According to HSE03, a (100)-oriented surface of SnNi$_2$Hf$_2$ in P4$_2$/mnm, #136 (14.0 Å thick film) has a vacuum work function of 3.8 eV. According to r2SCAN meta-GGA, a neutral gallium vacancy defect (5-fold site) in Al$_4$Ga$_3$CuCa$_2$ in P$\bar{4}$m2, #115 (30-atom supercell) has an average outward relaxation of the first-neighbor shell around the defect of -0.119 Å and a maximum host-atom displacement Δr$_{max}$ of 0.220 Å. At the GGA-PBEsol level, a platinum dopant on a palladium site in Au$_4$PdY in R3m, #160 (12.5% Pt doping) shows a N(E) within ~0.4 eV of E$_F$ of 0.411 states/eV per atom. According to r2SCAN meta-GGA, a neutral Co vacancy (site 1 of 2) in IrCo6Pt in P-6m2 (24-atom cell, from the pure elements) has an E$_f$ of 1.7 eV. At the HLE17 level, a sheet of ZrSn3S7Se in Pm (1 layer) shows an electron affinity χ of 7.0 eV. According to GGA-PBEsol, ordered Ga$_{0.75}$Al$_{0.25}$P$_{0.25}$Sb$_{0.75}$ in Amm2, #38 has a theoretical energy separation between the highest filled and lowest empty states of 0.084 eV. At the HSE12s level, a (110)-oriented surface of ordered Hg$_{0.5}$Zn$_{0.5}$Te in I$\bar{4}$2d, #122 (11.1 Å thick film) shows a theoretical direct gap E$_g$,dir of 1.762 eV. At the r2SCAN+D3(BJ) level, a neutral gallium-on-antimony antisite (site 3 of 4) in Al$_3$Ga$_3$As$_2$Sb$_4$ in Pm, #6 (relative to the pure elements, supercell of 24 atoms) (remark: doubtful: it includes the strain energy of another functional's geometry) shows an E$_f$ of 1.9 eV. At the MACE-MPA-0 (machine-learned potential) level, Ta2MoSi2 in P4/mbm shows an incompressibility of 242 GPa. At the HSE06 hybrid DFT level, a (100)-oriented surface of BeNaP in P4/nmm, #129 (9.4 Å thick film) shows a theoretical energy gap of 1.8 eV. At the SevenNet-0 (machine-learned potential) level, a (110)-oriented surface of Pd$_3$Ti$_5$ in P4/mmm, #123 (8.2 Å thick film) shows a surface energy γ of 1.5 J/m². According to WC, an indium dopant on a tin site in Sn$_4$CuNi in P4/mmm, #123 (substituted fraction x = 1/16) has a N(E) within ~0.4 eV of E$_F$ of 0.401 states/eV per atom. At the HISS level, a (11$\bar{2}$0)-oriented surface of ReZnF$_6$ in R$\bar{3}$, #148 (10.3 Å thick film) (remark: doubtful: it includes the strain energy of another functional's geometry) shows a surface energy γ of 0.8 J/m². According to GGA-PBEsol, AlHg$_2$AgTe$_4$ in I$\bar{4}$2m, #121 has a ΔE$_f$ of -0.2 eV/atom. According to GGA-PBEsol, a (100)-oriented surface of VCoS$_3$ in P2$_1$/m, #11 (5.8 Å thick film) has a surface energy γ of 0.9 J/m². At the GGA-PBEsol level, a neutral palladium vacancy defect (site 2 of 5) in GaPd$_{14}$Cr in P4/mmm, #123 (relative to the pure elements, supercell of 32 atoms) shows an E$_f$ of 1.5 eV. At the PET-OMat-S (machine-learned potential) level, a manganese dopant on a gallium site (site 1 of 2) in alpha′-gallium(III) sulfide in Cc, #9 (substituted fraction x = 1/24) shows a substitution energy of 0.9 eV. At the r2SCAN meta-GGA level, an arsenic dopant on a tellurium site in SnZnCu$_2$Se$_3$Te in Cm, #8 (substituted fraction x = 1/4) shows a N(E) within ~0.4 eV of E$_F$ of 0.267 states/eV per atom. According to r2SCAN+rVV10, a (100)-oriented surface of ordered ZnS$_{0.4}$Se$_{0.2}$Te$_{0.4}$ in I$\bar{4}$m2, #119 (6.1 Å thick film) has an ionization potential of 5.3 eV. At the GGA-PBEsol level, Ru3Pt2Ni in P3m1 shows a cell volume per atom of 14 Å3/atom. At the DFT-LDA level, an antimony dopant on a tin site in Sn$_3$NiPd$_2$Sc$_3$ in P31m, #157 (substituted fraction x = 1/9) shows a N(E) within ~0.4 eV of E$_F$ of 0.434 states/eV per atom. According to r2SCAN meta-GGA, neutral fluorine in an interstitial position in NbSi$_3$C$_4$ in Pm, #6 (32-atom supercell) has a maximum host-atom displacement Δr$_{max}$ of 1.435 Å. According to r2SCAN meta-GGA, InCuPtHf in F$\bar{4}$3m, #216 has a cell volume per atom of 17 Å3/atom. According to GW (G0W0 from r2SCAN), an iodine dopant on a selenium site in ordered GeS$_{1.5}$Se$_{0.5}$ in Cm, #8 (16.7% I doping) has a theoretical maximum bandgap in the neighbourhood of the Fermi energy of 1.756 eV.